Relaxed structures from a DFT study of these cases:
- tricarbonyl(trimethylenemethane)ruthenium adsorbed on a full inhibitor layer of butylphosphonic acid (bound by BuPO3H2 + OH* → PC4H10O3* + H2O; 3.8 per nm²) on a disordered RuO2 layer on Ru(0001), with 3.8 OH per nm² (a model of ruthenium's native oxide)
- the reaction [C4H11O3P]* + Ru(tmm)(CO)3 → [C4H11O3P]Ru(tmm)(CO)2* + CO (Ru(tmm)(CO)3 = tricarbonyl(trimethylenemethane)ruthenium) at a full inhibitor layer of butylphosphonic acid (bound by BuPO3H2 + OH* → PC4H10O3* + H2O; 3.8 per nm²) on a disordered RuO2 layer on Ru(0001), with 3.8 OH per nm² (a model of ruthenium's native oxide)
- the reaction Ru(tmm)(CO)3 → Ru(tmm)(CO)2* + CO (Ru(tmm)(CO)3 = tricarbonyl(trimethylenemethane)ruthenium) at a full inhibitor layer of butylphosphonic acid (bound by BuPO3H2 + OH* → PC4H10O3* + H2O; 3.8 per nm²) on a disordered RuO2 layer on Ru(0001), with 3.8 OH per nm² (a model of ruthenium's native oxide)
- tricarbonyl(trimethylenemethane)ruthenium adsorbed on a full inhibitor layer of butylphosphonic acid (bound by BuPO3H2 + OH* → PC4H10O3* + H2O; 3.8 per nm²), less one molecule per cell, on a disordered RuO2 layer on Ru(0001), with 3.8 OH per nm² (a model of ruthenium's native oxide)
- the reaction [C4H11O3P]* + Ru(tmm)(CO)3 → [C4H11O3P]Ru(tmm)(CO)2* + CO (Ru(tmm)(CO)3 = tricarbonyl(trimethylenemethane)ruthenium) at a full inhibitor layer of butylphosphonic acid (bound by BuPO3H2 + OH* → PC4H10O3* + H2O; 3.8 per nm²), less one molecule per cell, on a disordered RuO2 layer on Ru(0001), with 3.8 OH per nm² (a model of ruthenium's native oxide)
- the reaction Ru(tmm)(CO)3 → Ru(tmm)(CO)2* + CO (Ru(tmm)(CO)3 = tricarbonyl(trimethylenemethane)ruthenium) at a full inhibitor layer of butylphosphonic acid (bound by BuPO3H2 + OH* → PC4H10O3* + H2O; 3.8 per nm²), less one molecule per cell, on a disordered RuO2 layer on Ru(0001), with 3.8 OH per nm² (a model of ruthenium's native oxide)
- the reaction O-H* + Ru(tmm)(CO)3 → O-Ru(CO)3(tmm·H)* (Ru(tmm)(CO)3 = tricarbonyl(trimethylenemethane)ruthenium) at a full inhibitor layer of butylphosphonic acid (bound by BuPO3H2 + OH* → PC4H10O3* + H2O; 3.8 per nm²), less one molecule per cell, on a disordered RuO2 layer on Ru(0001), with 3.8 OH per nm² (a model of ruthenium's native oxide)

They can include metastable forms and reference structures, such as a clean host or a free molecule. Learned potentials proposed many of the starting structures, and made any amorphous part.

A slab (C26H57O47P5Ru92, net moment 2 μB), relaxed in r2SCAN+rVV10 with the first 25 atoms held:
227
Lattice="13.485 0 0 -6.7425 11.6784 0 0 0 35" pbc="T T F"
Ru 1.348 0.779 6
Ru 4.045 0.779 6
Ru 6.742 0.779 6
Ru 9.439 0.779 6
Ru 12.136 0.779 6
Ru 0 3.114 6
Ru 2.697 3.114 6
Ru 5.394 3.114 6
Ru 8.091 3.114 6
Ru 10.788 3.114 6
Ru -1.349 5.45 6
Ru 1.348 5.45 6
Ru 4.045 5.45 6
Ru 6.742 5.45 6
Ru 9.439 5.45 6
Ru -2.697 7.786 6
Ru 0 7.786 6
Ru 2.697 7.786 6
Ru 5.394 7.786 6
Ru 8.091 7.786 6
Ru -4.046 10.121 6
Ru -1.349 10.121 6
Ru 1.348 10.121 6
Ru 4.045 10.121 6
Ru 6.742 10.121 6
Ru 5.387 1.553 8.032
Ru 10.791 1.55 8.047
Ru -1.346 3.913 8.037
Ru 1.349 3.896 8.031
Ru 6.738 3.889 8.035
Ru 9.428 3.888 8
Ru -2.675 6.238 8.033
Ru -0.02 6.241 8.042
Ru -4.041 8.538 8.03
Ru 1.349 8.579 8.049
Ru 6.742 8.555 8.013
Ru -5.374 10.915 8.031
Ru 5.383 10.917 8.032
Ru 0.014 1.546 8.052
Ru 8.091 1.55 8.067
Ru 2.688 1.564 8.087
Ru 4.035 3.899 8.056
Ru 2.724 6.235 8.052
Ru 5.404 6.21 8.07
Ru 8.072 6.25 8.061
Ru -1.347 8.582 8.077
Ru 4.07 8.586 8.059
Ru -2.697 10.894 8.053
Ru -0.011 10.872 8.085
Ru 2.691 10.878 8.087
Ru 10.714 3.089 10.042
Ru 1.348 5.519 10.043
Ru 9.433 5.452 10.028
Ru 6.788 10.248 10.018
Ru 6.721 0.743 10.125
Ru 5.383 3.097 10.078
Ru 8.065 3.054 10.137
Ru -0.043 3.185 10.052
Ru 6.768 5.369 10.134
Ru 5.43 7.694 10.142
Ru -2.692 7.784 10.133
Ru 0.011 7.78 10.129
Ru 2.768 7.78 10.098
Ru -4.057 10.106 10.08
Ru 1.319 0.812 10.197
Ru 4.066 0.856 10.153
Ru 9.458 0.859 10.155
Ru 12.189 0.859 10.151
Ru 2.626 3.149 10.177
Ru -1.313 5.45 10.213
Ru 4.099 5.446 10.158
Ru 8.171 7.822 10.158
Ru 1.24 10.011 10.218
Ru 4.219 10.072 10.217
Ru -1.361 10.107 10.258
O 2.637 10.785 11.366
O 9.403 2.5 11.572
O -0.677 4.162 11.758
O 9.486 5.152 11.923
O 1.296 5.936 12.042
O 6.889 0.632 12.089
O 4.067 1.208 12.078
O 12.088 1.315 12.08
O 2.203 3.381 12.122
O 5.68 7.335 12.067
O 3.061 7.891 12.052
O 4.989 10.023 12.093
O -2.358 10.189 12.06
O 1.26 1.012 12.21
O 6.897 4.872 12.248
O 8.413 7.767 12.184
Ru 6.704 8.946 12.222
Ru 6.453 11.432 12.278
Ru -3.976 11.463 12.273
Ru 4.097 3.183 12.399
O 4.202 5.226 12.448
Ru 7.013 2.545 12.478
Ru -0.136 7.43 12.647
Ru -2.899 8.221 12.644
Ru -2.187 5.392 12.749
Ru 1.929 9.379 12.798
O -5.536 10.309 12.778
Ru -0.498 10.542 12.859
Ru 0.765 4.349 13.114
Ru 8.283 5.922 13.21
Ru 2.765 6.44 13.267
O 5.533 2.865 13.473
Ru 5.796 5.994 13.475
O -1.237 8.701 13.538
Ru 8.957 2.681 13.617
O 10.925 3.664 13.566
O 10.126 1.209 13.712
O -0.529 5.775 13.721
O -3.355 6.642 13.72
O 1.391 7.765 13.828
Ru 11.866 2.014 13.943
O 0.985 10.466 13.946
O -0.006 2.933 14.007
O 5.508 0.076 14.331
O 12.748 0.229 14.288
O 8.522 4.383 14.253
O 6.014 9.049 14.303
O -3.679 11.173 14.25
O 4.344 7.13 14.436
O 3.477 9.539 14.392
O 2.203 4.83 14.59
H 7.125 7.806 14.587
H 5.407 11.235 14.646
O 7.236 6.829 14.657
P 4.623 8.649 14.839
P 4.161 0.231 15.062
O 5.612 4.808 15.13
O 3.857 1.713 15.271
H 3.006 11.339 15.46
O 8.795 2.271 15.618
H -0.364 4.297 15.806
O 11.37 2.206 15.896
H 2.86 2.548 15.946
H -1.465 9.36 15.894
H 5.184 2.423 16.016
P 1.918 4.63 16.12
H -0.013 5.971 16.2
H 1.045 8.86 16.247
O 9.969 0.08 16.313
H 8.336 4.459 16.345
H 0.207 11.218 16.31
P 9.994 1.662 16.352
O 2.214 3.163 16.483
P 5.991 4.374 16.538
C 0.199 4.936 16.488
O 5.911 2.809 16.584
C 4.794 8.608 16.631
C -2.527 11.09 16.673
H 7.806 6.871 16.803
H 6.752 9.5 16.75
C -1.483 9.976 16.801
H -3.543 10.721 16.848
O 2.765 5.635 16.913
H 5.138 7.594 16.87
H 5.448 10.654 16.952
C 7.637 4.745 17.13
H 3.791 8.708 17.055
C -0.085 10.511 17.093
H 3.774 5.349 17.174
C 0.948 9.398 17.195
C 5.767 9.638 17.207
H 4.404 0.191 17.419
H -3.439 6.046 17.427
H 1.928 9.806 17.448
O 5.015 4.986 17.575
C 7.908 6.161 17.625
H -1.784 9.309 17.616
H -1.312 4.398 17.892
C -0.249 4.66 17.931
H 7.771 4.036 17.954
H -4.013 8.425 18.027
H 0.676 8.674 17.968
H -0.116 11.079 18.029
C 9.842 2.046 18.082
H 9.851 3.139 18.141
C 9.312 6.274 18.211
H 0.259 3.774 18.327
H 8.847 1.713 18.397
H 7.17 6.443 18.381
H -0.626 6.697 18.461
H 11.92 1.758 18.575
C 5.893 9.516 18.722
C -3.906 7.653 18.794
H 10.904 0.368 18.931
C -0.068 5.845 18.868
H 0.982 6.15 18.884
H -5.554 10.231 18.851
C 10.941 1.461 18.967
H 2.343 4.174 18.958
H 9.441 5.517 18.994
H 6.139 8.48 18.981
H 6.72 11.497 19.038
H -2.899 7.731 19.209
H 4.92 9.72 19.186
C 6.952 10.457 19.279
H 3.127 6.493 19.474
C 5.811 2.702 19.618
H 8.87 7.876 19.595
O 6.255 1.639 19.658
C 2.877 3.832 19.832
Ru 5.061 4.423 19.751
H 2.714 2.804 20.132
H -1.61 5.29 20.287
C -0.545 5.541 20.28
C 3.648 6.084 20.333
C 10.799 1.941 20.408
H 10.808 3.036 20.419
C 6.645 5.184 20.409
H 7.036 10.374 20.363
H 0.002 4.693 20.702
H 9.819 1.639 20.793
C 3.311 4.781 20.799
H -0.4 6.394 20.945
H -0.599 1.72 20.951
O 7.559 5.594 20.983
H 4.063 6.798 21.033
H 11.892 0.317 21.341
C 11.902 1.409 21.311
C 4.254 4.233 21.745
H 4.114 3.212 22.078
H 11.79 1.774 22.333
H 4.703 4.9 22.472

A slab (C27H57O48P5Ru92, net moment 2.8 μB), relaxed in r2SCAN+rVV10 with the first 25 atoms held:
229
Lattice="13.485 0 0 -6.7425 11.6784 0 0 0 35" pbc="T T F"
Ru 1.348 0.779 6
Ru 4.045 0.779 6
Ru 6.742 0.779 6
Ru 9.439 0.779 6
Ru 12.136 0.779 6
Ru 0 3.114 6
Ru 2.697 3.114 6
Ru 5.394 3.114 6
Ru 8.091 3.114 6
Ru 10.788 3.114 6
Ru -1.349 5.45 6
Ru 1.348 5.45 6
Ru 4.045 5.45 6
Ru 6.742 5.45 6
Ru 9.439 5.45 6
Ru -2.697 7.786 6
Ru 0 7.786 6
Ru 2.697 7.786 6
Ru 5.394 7.786 6
Ru 8.091 7.786 6
Ru -4.046 10.121 6
Ru -1.349 10.121 6
Ru 1.348 10.121 6
Ru 4.045 10.121 6
Ru 6.742 10.121 6
Ru 5.386 1.564 8.028
Ru 10.794 1.551 8.046
Ru -1.341 3.917 8.034
Ru 1.353 3.898 8.044
Ru 9.421 3.881 8.001
Ru -2.672 6.228 8.036
Ru 8.07 6.243 8.05
Ru -4.038 8.538 8.014
Ru 1.343 8.572 8.044
Ru 6.742 8.558 8.002
Ru -5.378 10.916 8.03
Ru -2.697 10.896 8.046
Ru 5.376 10.921 8.036
Ru 0.017 1.543 8.054
Ru 2.683 1.571 8.082
Ru 8.09 1.576 8.076
Ru 4.043 3.885 8.068
Ru 6.74 3.892 8.054
Ru -0.017 6.235 8.059
Ru 2.717 6.224 8.058
Ru 5.396 6.215 8.069
Ru -1.344 8.573 8.068
Ru 4.063 8.59 8.062
Ru -0.012 10.867 8.062
Ru 2.688 10.882 8.096
Ru 10.729 3.094 10.032
Ru 9.425 5.436 10.02
Ru 6.779 10.227 10.014
Ru 6.724 0.728 10.097
Ru 4.066 0.848 10.134
Ru 12.179 0.853 10.147
Ru 5.412 3.077 10.115
Ru -0.047 3.181 10.053
Ru 6.752 5.446 10.149
Ru 1.353 5.507 10.076
Ru 5.392 7.716 10.126
Ru -2.691 7.783 10.103
Ru -0.002 7.779 10.145
Ru 2.747 7.777 10.097
Ru 8.175 7.807 10.107
Ru -4.05 10.106 10.059
Ru 1.325 0.794 10.211
Ru 9.465 0.865 10.156
Ru 2.613 3.138 10.218
Ru 8.05 3.065 10.225
Ru 4.079 5.422 10.166
Ru 1.245 10.002 10.187
Ru -1.367 10.098 10.208
Ru 4.212 10.081 10.229
Ru -1.314 5.452 10.25
O 2.616 10.77 11.373
O 9.462 2.556 11.569
O -0.696 4.107 11.775
O 9.512 5.178 11.92
O 6.96 0.349 12.027
O 2.986 7.925 12.046
O 4.107 1.179 12.05
O 12.087 1.266 12.093
O 1.347 5.846 12.126
O 5.398 7.587 12.053
O 8.572 7.812 12.099
O 5.06 10.031 12.102
O -2.354 10.104 12.068
O 1.296 0.969 12.237
O 2.15 3.288 12.155
O 6.684 5.46 12.175
Ru 6.786 8.942 12.191
Ru -3.944 11.425 12.274
Ru 6.491 11.421 12.299
O 4.045 5.209 12.358
Ru 6.888 2.175 12.453
Ru 4.055 3.137 12.453
Ru -2.834 8.141 12.648
Ru -0.129 7.346 12.684
Ru -2.189 5.357 12.793
Ru 1.851 9.373 12.759
O -5.5 10.266 12.871
Ru -0.532 10.401 12.87
Ru 8.269 6.039 13.124
Ru 0.719 4.247 13.153
O 5.78 3.259 13.292
Ru 2.809 6.475 13.327
Ru 8.927 2.74 13.528
Ru 5.384 6.291 13.452
O 10.863 3.661 13.646
O -1.225 8.621 13.62
O 10.022 1.194 13.655
O -0.529 5.7 13.788
O -3.328 6.61 13.764
O 1.39 7.762 13.869
Ru 11.767 1.928 13.954
O -0.092 2.827 14.008
O 8.257 4.448 14.05
O 6.97 7.192 14.02
O 0.919 10.4 13.998
H 4.774 11.168 14.043
O 5.589 0.328 14.14
O 3.438 9.79 14.145
O -3.571 11.31 14.253
O 5.619 11.625 14.251
O 3.767 2.1 14.52
O 2.161 4.835 14.61
O 4.11 7.378 14.714
P 4.224 0.642 14.778
O 5.459 5.121 15.161
P 3.856 8.833 15.246
H 2.723 11.544 15.172
H 5.561 10.167 15.461
O 8.665 2.414 15.574
H 3.036 2.702 15.61
H -2.734 9.474 15.598
H -0.285 4.086 15.845
O 11.201 2.143 15.921
O 5.204 9.343 15.863
H 8.299 5.462 16.025
O 9.621 0.11 16.104
P 1.984 4.554 16.141
H 6.839 7.691 16.141
H 7.233 3.062 16.194
H 1.993 7.85 16.24
P 9.798 1.667 16.32
O 2.492 3.119 16.401
H -0.769 8.174 16.429
H 2 9.595 16.422
H -0.68 10.721 16.367
C 4.401 0.405 16.547
P 6.09 4.905 16.525
H -0.045 5.702 16.474
H 8.531 7.721 16.532
C 2.619 8.699 16.522
C 0.261 4.657 16.596
O 6.447 3.376 16.703
C -2.447 9.516 16.653
C 7.626 5.8 16.817
H -2.284 7.356 16.827
H 4.992 1.267 16.873
C 7.561 7.335 16.87
C -1.629 10.776 16.914
H 3.416 0.481 17.017
O 2.748 5.588 16.973
C -1.687 8.251 17.021
H 3.78 5.406 17.235
H -3.387 9.576 17.215
O 5.068 5.213 17.637
H 8.033 5.393 17.746
H -1.121 3.752 17.94
C -0.094 4.124 17.994
C 3.093 8.542 17.964
H -1.367 10.82 17.978
C 9.602 1.837 18.088
H 3.74 7.665 18.066
H -1.406 8.251 18.079
H 7 8.989 18.095
H 0.524 3.252 18.235
C 7.233 7.929 18.235
H 7.537 1.205 18.263
H 9.41 2.891 18.307
H 3.687 9.412 18.264
H 1.239 7.597 18.446
H 1.962 11.577 18.372
H 10.579 1.594 18.521
H 4.284 2.374 18.533
H 6.318 7.466 18.616
C 8.513 0.93 18.68
H -0.643 6.012 18.847
H 1.267 9.309 18.791
H -4.234 8.323 18.912
C 1.867 8.393 18.858
C -0.003 5.16 19.106
H 2.615 3.989 19.219
H 1.016 5.551 19.168
C 8.358 7.794 19.253
H 8.644 6.754 19.418
C 4.794 2.498 19.481
H 5.59 1.803 19.713
C -3.931 11.317 19.673
Ru 5.33 4.661 19.812
C 7.185 4.498 19.902
C 3.154 4.138 20.147
O 8.318 4.356 20.098
C 8.465 0.997 20.204
H 8.069 8.208 20.221
C 2.203 8.077 20.305
O -3.087 10.855 20.26
H 6.535 0.002 20.366
H -1.462 4.241 20.419
H 2.713 7.115 20.376
H 8.156 1.995 20.517
C 4.106 3.156 20.538
C -0.425 4.587 20.45
H 9.477 0.854 20.6
C 5.35 6.354 20.638
H 1.171 10.618 20.621
H 0.203 3.736 20.725
H 2.867 8.829 20.739
C 0.794 11.626 20.8
H 2.656 4.724 20.91
H 1.302 8.028 20.919
H -0.347 5.33 21.245
O 5.382 7.308 21.283
C 4.956 3.561 21.63
H 7.435 0.075 21.879
H 5.764 2.901 21.926
H 4.523 4.148 22.431

A slab (C26H57O47P5Ru92, net moment 2.3 μB), relaxed in r2SCAN+rVV10 with the first 25 atoms held:
227
Lattice="13.485 0 0 -6.7425 11.6784 0 0 0 35" pbc="T T F"
Ru 1.348 0.779 6
Ru 4.045 0.779 6
Ru 6.742 0.779 6
Ru 9.439 0.779 6
Ru 12.136 0.779 6
Ru 0 3.114 6
Ru 2.697 3.114 6
Ru 5.394 3.114 6
Ru 8.091 3.114 6
Ru 10.788 3.114 6
Ru -1.349 5.45 6
Ru 1.348 5.45 6
Ru 4.045 5.45 6
Ru 6.742 5.45 6
Ru 9.439 5.45 6
Ru -2.697 7.786 6
Ru 0 7.786 6
Ru 2.697 7.786 6
Ru 5.394 7.786 6
Ru 8.091 7.786 6
Ru -4.046 10.121 6
Ru -1.349 10.121 6
Ru 1.348 10.121 6
Ru 4.045 10.121 6
Ru 6.742 10.121 6
Ru 5.388 1.562 8.026
Ru 10.794 1.551 8.047
Ru -1.342 3.915 8.036
Ru 1.35 3.893 8.038
Ru 6.74 3.882 8.046
Ru 9.423 3.884 8.006
Ru -2.678 6.231 8.036
Ru -0.024 6.238 8.049
Ru 8.077 6.243 8.042
Ru -4.04 8.54 8.018
Ru 1.348 8.572 8.045
Ru 6.739 8.556 8.006
Ru -5.375 10.917 8.03
Ru -2.697 10.894 8.049
Ru 5.376 10.919 8.038
Ru 0.014 1.549 8.053
Ru 2.688 1.575 8.08
Ru 8.092 1.57 8.077
Ru 4.045 3.888 8.072
Ru 2.724 6.224 8.057
Ru 5.391 6.218 8.068
Ru -1.349 8.578 8.071
Ru 4.068 8.588 8.068
Ru -0.011 10.865 8.068
Ru 2.692 10.877 8.1
Ru 10.727 3.093 10.037
Ru 9.417 5.445 10.034
Ru 1.337 5.512 10.05
Ru 6.783 10.242 10.013
Ru 6.723 0.725 10.099
Ru 4.067 0.853 10.131
Ru 5.41 3.074 10.112
Ru -0.049 3.184 10.06
Ru 6.764 5.421 10.112
Ru -2.698 7.78 10.115
Ru -0.007 7.783 10.127
Ru 2.754 7.772 10.099
Ru 8.167 7.805 10.113
Ru -4.055 10.107 10.068
Ru 1.33 0.808 10.183
Ru 9.47 0.854 10.158
Ru 12.189 0.853 10.152
Ru 8.06 3.054 10.216
Ru 2.618 3.152 10.208
Ru 4.091 5.427 10.18
Ru -1.322 5.455 10.227
Ru 5.403 7.702 10.151
Ru 1.247 9.999 10.197
Ru -1.363 10.096 10.224
Ru 4.22 10.073 10.246
O 2.626 10.763 11.378
O 9.461 2.543 11.573
O -0.747 4.15 11.767
O 6.95 0.344 12.03
O 4.101 1.199 12.043
O 9.412 5.186 11.952
O 1.222 5.918 12.045
O 12.094 1.29 12.09
O 2.134 3.357 12.138
O 6.779 5.272 12.109
O 5.521 7.507 12.096
O 8.479 7.788 12.125
O 2.957 7.873 12.058
O 5.048 10.023 12.133
O -2.37 10.12 12.06
O 1.286 0.988 12.202
Ru 6.778 8.972 12.18
Ru -3.953 11.449 12.265
Ru 6.473 11.431 12.309
O 4.099 5.226 12.444
Ru 6.931 2.168 12.466
Ru 4.031 3.163 12.461
Ru -0.221 7.404 12.669
Ru -2.914 8.17 12.667
Ru -2.262 5.397 12.781
Ru 1.85 9.362 12.793
O -5.501 10.285 12.84
Ru -0.551 10.408 12.886
Ru 0.694 4.332 13.126
Ru 8.176 6.039 13.205
O 5.756 3.187 13.286
Ru 2.667 6.425 13.283
Ru 5.66 6.16 13.443
Ru 8.95 2.719 13.551
O 10.846 3.685 13.623
O -1.301 8.647 13.642
O 10.074 1.2 13.666
O -0.592 5.745 13.763
O -3.419 6.628 13.779
Ru 11.813 1.986 13.948
O 1.307 7.765 13.855
O -0.074 2.92 14.025
O 0.92 10.41 14.003
O 8.259 4.401 14.099
O 5.559 0.345 14.17
O 3.463 9.6 14.193
O -3.588 11.316 14.246
O 12.691 0.19 14.294
O 7.083 7.179 14.351
O 3.695 2.122 14.458
O 2.126 4.838 14.61
O 4.154 7.139 14.568
H 5.365 11.198 14.681
P 4.182 0.678 14.771
O 5.582 4.984 15.135
H 6.232 8.379 15.184
P 4.053 8.593 15.156
H 2.943 11.482 15.159
O 5.529 9.009 15.506
O 8.731 2.33 15.61
H 2.894 2.671 15.558
H -2.209 9.696 15.68
O 11.28 2.199 15.911
H -0.33 4.097 15.95
O 9.841 0.064 16.087
H 7.217 2.714 16.138
P 1.944 4.541 16.134
H 8.384 5.173 16.146
H 0.156 9.103 16.104
P 9.915 1.629 16.318
O 2.34 3.062 16.346
H -0.041 5.781 16.341
O 6.354 3.009 16.522
P 6.125 4.569 16.485
H 2.296 7.81 16.468
H -0.474 11.437 16.536
C 4.271 0.538 16.564
C 0.241 4.756 16.605
H 7.703 7.424 16.572
H -0.909 7.785 16.586
C 3.051 8.584 16.633
H 2.525 9.541 16.6
C -1.809 9.755 16.697
H -3.211 7.164 16.791
C -0.624 8.814 16.813
H 3.27 0.3 16.936
H 4.539 1.534 16.918
C 7.683 5.312 16.97
O 2.808 5.489 16.97
C -1.429 11.196 17.016
H 3.826 5.197 17.207
C 7.64 6.769 17.442
H -2.624 9.442 17.359
O 5.078 4.851 17.581
H -3.201 5.644 17.683
H 8.039 4.673 17.784
C -3.329 6.726 17.786
H -0.193 8.836 17.819
H 6.692 6.983 17.942
C 3.703 8.415 18.003
H 8.318 0.133 18.089
C 9.777 1.738 18.088
H -1.137 4.15 18.115
C -0.083 4.446 18.074
H 4.112 7.407 18.12
H 4.537 9.115 18.112
H -1.275 11.31 18.095
H 9.811 2.79 18.383
H 0.482 3.571 18.414
H -2.517 7.093 18.415
C 8.8 7.078 18.386
H 10.703 1.28 18.453
H 7.679 1.674 18.626
H -0.423 6.482 18.638
H 8.772 8.142 18.639
C 8.557 1.021 18.682
H 3.808 2.281 18.819
H 1.801 8.018 18.912
H 2.257 9.704 18.908
C 0.138 5.622 19.016
H 1.19 5.915 18.998
C 2.647 8.693 19.072
H 2.566 4.312 19.307
H 8.662 6.534 19.326
C 4.382 2.422 19.727
Ru 5.373 4.462 19.785
C 7.172 4 19.944
H 5.016 1.6 20.036
C 8.819 0.597 20.125
H 2.894 11.544 20.129
O 8.272 3.774 20.227
C 3.152 4.443 20.208
H 0.444 10.845 20.197
C 5.804 6.209 20.331
C -0.298 5.304 20.438
H -1.363 5.061 20.475
C 3.146 8.559 20.501
H 9.167 1.458 20.701
C 3.893 3.334 20.701
H 3.43 7.529 20.72
H 4.025 9.182 20.679
H 0.253 4.447 20.834
O 6.125 7.224 20.772
C 0.846 11.675 20.786
H 6.8 0.747 20.886
H 2.816 5.206 20.899
H -0.126 6.149 21.108
H 2.371 8.855 21.212
C 4.846 3.682 21.727
H 1.072 11.298 21.785
H 5.512 2.91 22.095
H 4.568 4.436 22.455
